Calculated properties

1. β-Ga2O3 (C2/m), Fe(Ga)-Be(Ga) pair, net charge -1, electron spin 5/2, host Ga sites with 4 bonds to O averaging 1.84 Å and 6 averaging 2.00 Å, symmetry close to C1: DFT-HSE06 spin population summed over all Be atoms 0.01 electrons, spin population summed over all Fe atoms 4.29 electrons, spin population summed over all Ga atoms 0.03 electrons, spin population summed over all O atoms 0.68 electrons
2. 4H-SiC, Sc(Si)-Be(Si) pair, 4H host, one h and one k site of the Si sublattice, -2 charge state, spin-1/2, near-Cs symmetry: r²SCAN on HSE06 geometries spin population summed over all Be atoms 0.00 electrons, spin population summed over all C atoms 0.86 electrons, spin population summed over all Sc atoms 0.11 electrons, spin population summed over all Si atoms 0.03 electrons